{"formula": "unsupported 6-cation-layer HfO2 (110) slab cleaved from the tetragonal P42/nmc phase", "case": "indexed to lattice parameters 3.6, 3.6 and 5.2 Å, peroxo groups on both faces, from 2 added O per 26 Å² cell on each", "xc": "one-shot HSE06 on r2SCAN+rVV10 orbitals and geometries", "remark": "not checked against measurements; the k-mesh can miss a band edge", "electron affinity (from the bulk band edge, mean of both faces) [eV]": 2.85}
{"formula": "an isolated pair of neutral Be and Fe atoms", "case": "lowest electronic state found, the interaction energy over the bare nuclei's repulsion", "xc": "scalar-relativistic r2SCAN", "remark": "not checked against measurements", "screening function (1.4 Å apart)": 0.00181, "screening function (1.5 Å apart)": 0.000830, "screening function (1.6 Å apart)": 0.000115, "screening function (1.8 Å apart)": -0.00117, "screening function (2 Å apart)": -0.00179}
{"formula": "Ru Σ7 (0001) twist GB (hcp) with Al", "case": "substituted for the most compressed Ru atom, one solute atom per 1.33 nm² of grain boundary", "xc": "r²SCAN", "remark": "this method missed its lab check", "segregation energy from a substitutional site in bulk Ru (negative if bound) [eV]": -0.17}
{"formula": "CoSi2", "sg": "Fm-3m", "case": "In_Si", "xc": "RPBE", "remark": "not checked against measurements", "formation energy relative to that of In's most stable site (extreme Co-rich limit, where a native defect costs no energy) [eV]": 0.00, "formation energy relative to that of In's most stable site (extreme Si-rich limit, where a native defect costs no energy) [eV]": 0.00, "formation energy relative to that of In's most stable site (chemical potentials midway between their two extremes) [eV]": 0.00}
{"formula": "gas-phase reaction Si(OCH3)3(CH2CH2CH3) + Si(OH)(OSiH3)3 → Si(OCH3)2(CH2CH2CH3)(OSi(OSiH3)3) + CH3OH", "case": "second reactant: a molecular model of a lone silanol; surface modeled: silica", "xc": "PW6B95-D3(BJ)//ωB97X-D3(BJ)", "remark": "not checked against measurements", "reaction enthalpy at 298 K [kJ/mol]": -45.4}
{"formula": "non-crystalline In–Ga–Zn oxide with [In]:[Ga]:[Zn] = 4:1:1", "case": "hydroxyl's O at an O vacancy holding two H (charge +2)", "xc": "LAK on r2SCAN geometries", "remark": "such values missed their lab check; a learned potential made the glass; some sites include a lasting rearrangement of the glass", "size of the quadrupole coupling C_Q of ¹⁷O (mean over 4 sites) [MHz]": 5.28, "size of the quadrupole coupling C_Q of ¹⁷O (lowest of 4 sites) [MHz]": 3.67, "size of the quadrupole coupling C_Q of ¹⁷O (highest of 4 sites) [MHz]": 6.43, "scatter (1σ) of the size of the quadrupole coupling C_Q of ¹⁷O (over 4 sites) [MHz]": 1.16}
{"formula": "β-Si3N4(0001) with 6.0 OH and 6.0 NH per nm²", "case": "(1,3-cyclohexadiene)(p-cymene)ruthenium adsorbed, 1.50 nm² cell", "xc": "r2SCAN+rVV10", "remark": "not checked against measurements; the slab has a lower form", "molecular adsorption energy (negative if bound) [eV]": -0.88}
{"formula": "W", "sg": "Im-3m", "case": "bound vacancy–oxygen pair, exposed to H2O and H2 at 1 bar each, equilibrium vacancy population, compound formation suppressed", "xc": "r²SCAN", "remark": "not checked against measurements", "log10 of the solubility in O atoms per host atom (100 °C)": -47.4, "log10 of the solubility in O atoms per host atom (400 °C)": -26.8, "log10 of the solubility in O atoms per host atom (800 °C)": -17.1}
{"formula": "Si-terminated (210) surface of TiSi (indexed with b < c < a) with a layer of adsorbed Cl atoms", "case": "periodic surface cell of 0.97 square nanometres", "xc": "optB88-vdW//rev-vdW-DF2", "remark": "not checked against measurements; at best metastable in rev-vdW-DF2", "mean formation energy per adsorbate (12.3 per nm², against Cl2(g)) [eV]": -1.56}
{"formula": "non-crystalline In-Zn oxide of metal composition In:Zn = 1:2", "case": "O atom (bonded to 2 In and 2 Zn; 3.83 Å from the defect) at an O vacancy (charge +2; the missing O was bonded to 2 In and 2 Zn; nearest metals In at 2.2 Å, Zn at 2.3 Å, Zn at 2.4 Å, In at 2.6 Å and Zn at 3.4 Å)", "xc": "LAK on r2SCAN geometries", "remark": "such values missed their lab check; a learned potential made the glass; includes a lasting rearrangement of the glass; the sign means little, as η is near 1", "quadrupole coupling C_Q of ¹⁷O [MHz]": -3.89}
{"formula": "diamond cubic Si", "case": "(Bi_Si–N_i) defect complex, charge +2, atom: Si with 1 N at 1.74 Å, 2 Si at 2.32 Å and 1 Bi at 2.77 Å, 1.7 Å from the defect", "xc": "PBEsol ΔSCF on r2SCAN geometries", "remark": "such values missed their lab check; one k-point can split like atoms by about 0.3 eV; the frozen core may make Si's shifts 10 to 20% too large", "core-level Si 2p binding-energy shift (relative to the perfect crystal) [eV]": 1.47}
{"formula": "SiO2 on the {0001} faces of 4H-SiC (structural model 4)", "case": "O atom (bonded to 1 H at 1.00 Å and 2 Si at 1.75 to 1.78 Å; bonded to the added H; 0.9 Å into the amorphous SiO2 from the interface at the Si face (0001) of 4H-SiC) at a regular C-C bond with added H (charge +1; 0.2 Å into the 4H-SiC from the interface at the Si face (0001) of 4H-SiC) in a stack", "xc": "r2SCAN ΔSCF on HSE06 geometries", "remark": "atoms' shifts narrowly missed their lab check; one small model of the interface; the passivant doesn't stay bonded at the defect", "core-level O 1s binding-energy shift (relative to the same atom without the defect) [eV]": 3.15}